Simulation summary

## aluminum arsenide, Cuᵢ defect
r2SCAN meta-GGA results
d_NN(Cu–Al) at q = -1: 2.41 Å